First-principles data

With r²SCAN+rVV10, we obtain for the reaction Si-H* + AlMe2(OiPr) → Si-AlMe(OiPr)* + CH4 (ligand exchange on a hydrogen-ended surface) on Si(111) slab whose topmost Si atoms each carry one H (1.15 nm² cell) (remark: its k-points omit Γ, so the gap may be too wide) an energy of the slab's highest occupied state with respect to vacuum prior to reaction of -5.05 eV, a slab ε_LUMO referenced to the vacuum level (before reaction) of -3.62 eV and an E_HOMO − E_vac of the slab after the reaction step with any gaseous product removed of -4.57 eV.
Calculations on the reaction O-H* + Si2H6 → O-SiH2(SiH3)* + H2 (first ligand exchange) on α-cristobalite SiO2(101) with 4.9 single silanols per nm² (1.63 nm² cell) with r²SCAN+rVV10 yield an energy of the slab's highest occupied state with respect to vacuum prior to reaction of -8.31 eV, a slab ε_LUMO referenced to the vacuum level (before reaction) of -1.60 eV, a change in outward dipole moment per cell from the initial surface to the transition state of -0.11 e Å and a net charge on the reacting O atom from Hirshfeld population analysis of the transition state of -0.21 e.
With r²SCAN+rVV10, we obtain for the etch step (*N)SiF3 + H2O(g) → *NH + SiF3(OH)(g) (H2O breaking the last Si-N back bond; once the site has reacted with 2 HF; the site also has a dative bond to *NH2) on a-Si3N4 surface at coverages of 4.3 nm⁻² for NH2 and 4.3 nm⁻² for NH (at the Si that starts bonded to F at 1.61, F at 1.61, F at 1.63, N at 1.73 and N at 2.15 Å, whose 1.73 Å bond breaks, 1.16 nm² cell) (remark: its edge-sharing tetrahedra may be unusually reactive; one patch of a glass that a learned potential made; one site of one small amorphous model; the surface is metastable, as it has a lower form) a vacuum-referenced energy of the slab's highest occupied state after reaction and desorption of any volatile product of -4.65 eV, a bottom of the slab's unoccupied states relative to vacuum at the end of the step, with any evolved gas removed of -0.78 eV and a change in supercell dipole along the outward surface normal, from the pre-reaction surface to the post-reaction surface free of gaseous products of 0.18 e Å.
Calculations on HBr-treated Al2O3(0001) (alpha phase, bare before treatment, 0.7 molecules adsorbed per nm²) (1.37 nm² cell) with r²SCAN+rVV10 yield a VBM position of the slab on the absolute vacuum scale of -6.94 eV and a vacuum-aligned CBM energy of the slab of -1.93 eV.
Calculations on Si0.5Ge0.5(100)-(2×1), with one H on each dimer atom, after replacing 4.9 H per nm² by F (1.23 nm² cell) with r²SCAN+rVV10 (remark: a rebuilt layer, which a real surface needn't reach; one random arrangement of the alloy; this method missed its lab check on level shifts) yield a VBM position of the slab on the absolute vacuum scale of -5.85 eV and a vacuum-aligned CBM energy of the slab of -5.17 eV.
Calculations on the etch step (*C)3Si(OH) + HBr(g) → (*C)3SiBr + H2O(g) (HBr replacing OH) on 4H-SiC(0001), with one OH on each top Si atom (0.98 nm² cell) with r²SCAN+rVV10 (remark: on the hexagonally stacked one of this polytype's two terraces) yield an energy of the highest occupied state of the initial slab, referenced to vacuum of -5.79 eV, a position of the slab's lowest empty level prior to reaction, with the vacuum level set to zero of -3.01 eV, a vacuum-referenced energy of the slab's highest occupied state after reaction and desorption of any volatile product of -5.96 eV and a bottom of the slab's unoccupied states relative to vacuum at the end of the step, with any evolved gas removed of -3.20 eV.
With r²SCAN+rVV10, we obtain for monolayer MoS2, after replacing 2.9 S per nm² by F (1.40 nm² cell) a VBM position of the slab on the absolute vacuum scale of -5.09 eV and a vacuum-aligned CBM energy of the slab of -4.66 eV.